First-principles data

AgZn7Ga4 (P-3m1) by r2SCAN (remark: metallic, and in good metals electrons carry most of the heat) -> B/G ratio 3.90, longitudinal sound velocity v_L 3.78 km s⁻¹, transverse speed of sound 1.65 km s⁻¹, Debye sound velocity v_D 1.87 km s⁻¹, characteristic Debye temperature Θ 222 K, minimum lattice thermal conductivity 0.63 W m-1 K-1